When CaScNi<sub>2</sub>Al<sub>4</sub> [Amm2] is calculated with r2SCAN+rVV10, the mean density of states in a window of roughly ±0.4 eV centred on E<sub>F</sub> is 0.456 states/eV per atom. When Ni<sub>6</sub>GeTe<sub>2</sub> [I4mm] is calculated with AM05, the mean density of states in a window of roughly ±0.4 eV centred on E<sub>F</sub> is 0.688 states/eV per atom.